## amorphous 3:1:1 indium-gallium-zinc oxide, O atom (bonded to 1 In, 1 Ga and 1 Zn; 3.21 Å from the defect) at an O vacancy holding one H (charge -1; as H on metal; the missing O was bonded to 2 In and 2 Zn; nearest metals Zn at 2.0 Å, In at 2.3 Å, In at 2.4 Å, Ga at 2.5 Å and Zn at 2.6 Å)
r²SCAN results
remark: not checked against measurements; a learned potential made the glass; it may ionize in a larger cell; metals trap two of the electrons, and in HSE06 such forms are almost never as stable as charge +1; without the cell's charged background, about 0.2 eV higher per unit of positive charge; with the core hole its sign may differ
O 1s binding energy shift in the initial-state approximation, relative to the O mean in the pristine film: -0.24 eV
initial-state ΔBE(O 1s) vs. the same atom without the defect: -0.04 eV

## freestanding HfO2 membrane with (-111) faces and 5 cation layers, derived from the monoclinic P21/c polymorph, without adsorbed species
r2SCAN+rVV10 results
remark: not checked against measurements
surface energy per unit area (mean of both faces): 1.50 J m⁻²
ΔE vs. bulk monoclinic (P21/c): 409.1 meV per cation
absolute difference in E_vac between the top and bottom surfaces: 0.00 eV

## monoclinic O2Zr [P21/c], Rh_Zr defect, net magnetization 2 μB (q = +1), 1 μB (q = 0)
r²SCAN results
remark: the host also self-traps holes; such barriers missed their lab check, and real ones can be far lower
E_b (Marcus), hole capture, q = 0: 0.00 eV

## one Ir atom on a free-standing pristine MoTe2 monolayer with the trigonal prismatic 1H structure
RPBE on r2SCAN+rVV10 geometries results
remark: the same calculation in r2SCAN+rVV10 missed its lab check
−ΔE_ads at the most stable site, relative to the free atom: 4.19 eV
transition-state energy for penetration relative to the free atom: -2.36 eV

## amorphous 4:2:3 indium-gallium-zinc oxide, In atom (neighbours O at 2.06, 2.06 and 2.11 Å; H at 1.73 Å; nearest metal Zn at 3.17 Å; 1.73 Å from the defect) at an O vacancy holding two H (charge 0; as two H on metals; the missing O was bonded to 4 In; nearest metals In at 2.1 Å, In at 2.2 Å, In at 2.6 Å, In at 2.6 Å and In at 3.3 Å)
r2SCAN ΔSCF results
remark: not checked against measurements; a learned potential made the glass
indium 3d core-level binding energy minus its mean value in the film without defects: 0.01 eV

## amorphous 1:1:2 indium-gallium-zinc oxide, Ga atom (bonded to 4 O; 2.68 Å from the defect) at an O vacancy holding one H (charge +1; as H on metal; the missing O was bonded to 1 In, 1 Ga and 2 Zn; nearest metals In at 2.0 Å, Zn at 2.3 Å, Zn at 2.4 Å, Ga at 2.7 Å and Zn at 3.5 Å)
HSE06 on r2SCAN geometries results
remark: such values missed their lab check; a learned potential made the glass; includes a lasting rearrangement of the glass
⁷¹Ga quadrupolar coupling constant C_Q: 26.0 MHz

## a 5-atom Cu cluster on Ru(0001), with a quarter layer of O in hcp hollows (2×2), lowest flat-lying form
r2SCAN+rVV10 results
remark: the slab's magnetism may be an artefact
minimum Cu–Cu distance within the cluster: 2.38 Å
d_min to surface O: 2.00 Å
cluster charge by Bader (QTAIM) partitioning: 0.91 e
μ_spin(cluster), Hirshfeld: 0.0 μB
E_adh (vs. isolated cluster at its as-adsorbed geometry, positive if bound): 8.99 eV

## amorphous 2:1:1 indium-gallium-zinc oxide, O atom (bonded to 4 In; 2.63 Å from the defect) at an O vacancy (charge 0; the missing O was bonded to 3 In; nearest metals In at 1.7 Å, In at 1.9 Å, In at 2.3 Å, In at 3.1 Å and Ga at 3.3 Å)
r²SCAN results
remark: not checked against measurements; a learned potential made the glass; with the core hole its sign may differ
O 1s binding energy shift in the initial-state approximation, relative to the O mean in the pristine film: 0.57 eV
initial-state ΔBE(O 1s) vs. the same atom without the defect: 0.27 eV

## non-crystalline In-Zn oxide of metal composition In:Zn = 1:3, O vacancy (charge +1; the missing O was bonded to 2 In and 2 Zn; nearest metals In at 2.0 Å, Zn at 2.4 Å, In at 2.5 Å, Zn at 2.7 Å and Zn at 2.8 Å)
HSE06 on r2SCAN geometries results
remark: not checked against measurements; a learned potential made the glass; it may ionize in a larger cell; this form is never the stable one in HSE06
standard deviation of the complete electron paramagnetic resonance line shape from hyperfine coupling to indium, gallium and hydrogen nuclei: 223.3 mT
standard deviation of the full EPR spectrum due to In, Ga and H hyperfine splittings excluding the largest-contributing nucleus: 27.8 mT
PR_spin (fraction of cell, ≈150 atoms): 0.071

## carbon interstitial (C_i) in the vicinity of the SiO2–4H-SiC(11-20) interface, 0.9 Å into the 4H-SiC from interface 1, bonded to 1 C + 2 Si at charge +2, bonded to 1 C + 3 Si at charge -2
HSE06 results
remark: one site in one model; one charge is only metastable; a lower state of another sort isn't counted; the defect moves or rebonds away from this site; this method missed its lab check; includes rebonding
fixed-geometry -1 → 0 level above the valence-band edge of 4H-SiC: 1.65 eV
Franck-Condon relaxation energy in charge state 0 after the vertical transition from -1: 2.20 eV
ΔQ between the relaxed geometries of charge states 0 and -1: 10.4 amu^½ Å

## a-SiO2 (4.1 OH/nm²), etch step (*O)2SiF2 + PF5(g) → (*O)SiF3 + *OPF4 (PF5 breaking the Si-O back bond; once the site has reacted with 1 HF), fourfold-coordinated Si, initially 1.57/1.58 Å from its F neighbors and 1.59/1.61 Å from its O neighbors, 1.59 Å bond dissociates, 1.45 nm² simulation cell
HSE06-D3(BJ)//r2SCAN+rVV10 with a ωB97M-V cluster correction results
remark: not checked against measurements; one patch of a glass that a learned potential made; one site of one small amorphous model; the surface is metastable, as it has a lower form
adsorption energy E_ads before reaction (negative = exothermic): -0.52 eV
reaction energy ΔE_r (product relative to isolated reactants): -0.58 eV

## 2H-S2W [P63/mmc], Ag_W defect
DD-RSH-CAM results
remark: a lower state may be missing
lower limit of the stable charge states: -2 e

## hydroxylated α-Al2O3 (0001) facet with bridge-bonded OH at a surface concentration of 15.3/nm², surface O atom (bonded to H and 2 Al, and to Al of the adsorbate; donating an H bond to O; 0.1 Å below the adsorbate-free surface's top heavy atom) beside the adsorbed product of the step O-AlMe2* + O3 → O-AlMe(OOOMe)* (earlier: AlMe3 monomer binds at O-H and loses Me as CH4), coverage 0.73 × 10¹⁴ cm⁻²
r2SCAN on r2SCAN+rVV10 geometries results
remark: the product may have lower forms
initial-state Bader charge of O (no core hole): -1.52 e
net Bader charge of the core-ionized oxygen atom, core-hole charge included: -0.94 e

## Ir(111) slab with a single I-for-Ir substitution at 4.4 Å depth
rev-vdW-DF2 results
remark: this method missed its lab check on pure metals
reaction energy for substituting I for Ir, consuming HI(g) and yielding ½ H2(g) and Ir(s): 4.27 eV

## [VO(HO2)(O2)(H2O)] in water, roughly pentagonal pyramidal, singlet, ligand bound by 3 O and 1 OH, protonated at coordinated O; ligand, in any protonation state: peroxide
ωB97M-V/SMD//B3LYP-D4 with no outer waters results
IAO-derived charge on the vanadium atom: 1.40 e
Σq_IAO over the O2 ligand: -0.81 e
Σq_IAO over the HO2 ligand: -0.29 e
OH2 ligand group charge from intrinsic atomic orbital analysis: 0.22 e
IAO partial charge on the oxo oxygen: -0.53 e
IAO partial charge of the most positively charged hydrogen atom: 0.454 e

## tetragonal GeSi3 [P-4m2], Zr_Ge defect, ordered alloy
DD-RSH-CAM results
remark: this method missed its lab check
only stable charge state: 0.00 e